We ran DFT-PBE on SrAg4PbO4 (space group C2) (-3% biaxial strain in the (010) plane) and found that its lattice constant a is 8.659 Å, its lattice constant b is 9.445 Å, its lattice constant c is 6.219 Å, its density is 6.950 g/cm³, its mean distance to the nearest neighbour is 2.125 Å and its shortest distance from Ag to its first shell of neighbours is 2.062 Å.